Computed values

DFT (r2SCAN) predicts that hexagonal C1 In1 N1 Y3 (P6₃mc) has an average volume per atom of 20 Å³/atom.